Simulation summary

- Fr2KInH2F4 (I4/mmm, No. 139): r2SCAN meta-GGA (remark: without LO-TO splitting) ω_max(Γ) 1673 cm^-1